Q: What does r2SCAN give for Ge on Si's site near Si on Ni's site in NiSi2 (Fm-3m, cubic) (remark: the real crystal may never be dilute in its defects)?
A: The distance from the Ge defect atom to the nearest Si site of the perfect lattice is 0.09 Å.